DFT results

MACE-MPA-0 (machine-learned potential) run on PbS2O5 (P2_1/c) (remark: doubtful: it relaxed to a cell whose proportions differ from the given one's by over 8%) finished: V/N = 18.2 Å3/atom
r²SCAN run on TaNa3Se4 (I-43m) finished: V/N = 26.0 Å3/atom